Computed values

[DFT (PBE)] Hf3Ge2 [P4/mbm]: density of states within about 0.4 eV of the Fermi level = 0.641 states/eV per atom
[DFT-LDA] orthorhombic CoNi₃Si₈ (cobalt nickel silicide) [Cmmm], neutral missing Ni atom (VNi) (site 1 of 2), 24-atom cell: density of states within about 0.4 eV of the Fermi level = 0.266 states/eV per atom
[DFT (PBE)] L12 Zn₃Nb, Al dopant on a Zn site (AlZn), 1 in 24: density of states within about 0.4 eV of the Fermi level = 0.326 states/eV per atom
[DFT (PBEsol)] WMo [Pmm2]: density of states within about 0.4 eV of the Fermi level = 0.557 states/eV per atom
[DFT (PBE)] monoclinic SnGe₄ (tin germanide) [C2/m]: density of states within about 0.4 eV of the Fermi level = 0.062 states/eV per atom
[PBE+D3(BJ)] Sb2STe2 [C2/m] (remark: doubtful: it relaxed to a cell whose proportions differ from the given one's by over 8%): density of states within about 0.4 eV of the Fermi level = 0.113 states/eV per atom
[RPBE] rhombohedral LiHf₂Rh₄In intermetallic [R3̄m], neutral missing Rh atom (VRh) (next to 4 Hf, 1 In, 3 Li and 6 Rh), 32-atom cell: density of states within about 0.4 eV of the Fermi level = 0.390 states/eV per atom
[optB88-vdW] trigonal MoTaS₂Se₂ [P3m1] (remark: doubtful): density of states within about 0.4 eV of the Fermi level = 0.360 states/eV per atom
[DFT (r2SCAN)] pyrite-type NiS2 [Pa-3]: density of states within about 0.4 eV of the Fermi level = 0.700 states/eV per atom
[r2SCAN+rVV10] trigonal HfZrTi₂W₈ intermetallic [P3m1]: density of states within about 0.4 eV of the Fermi level = 0.502 states/eV per atom
[DFT (PBE)] Mg2Al5 [I4/mmm], Cd substituting for Mg, 1 in 10: density of states within about 0.4 eV of the Fermi level = 0.361 states/eV per atom
[r2SCAN+D3(BJ)] NbWSe4 [P-6m2]: density of states within about 0.4 eV of the Fermi level = 0.395 states/eV per atom
[rev-vdW-DF2] rhombohedral HfTiCN [R3m], neutral missing Ti atom (VTi), 28-atom cell: density of states within about 0.4 eV of the Fermi level = 0.205 states/eV per atom
[AM05] orthorhombic VWN₂ (vanadium tungsten nitride) [Pmm2], Ti dopant on a vanadium site (Ti(V)), 1 in 8: density of states within about 0.4 eV of the Fermi level = 0.404 states/eV per atom
[DFT (r2SCAN)] cubic Mo₆IrPt intermetallic [Pm3̄]: density of states within about 0.4 eV of the Fermi level = 1.020 states/eV per atom
[DFT (PBEsol)] trigonal Si₃CGe₂ [P3m1], Sb dopant on a Si site (SbSi) (next to 1 C), 1 in 12: density of states within about 0.4 eV of the Fermi level = 0.173 states/eV per atom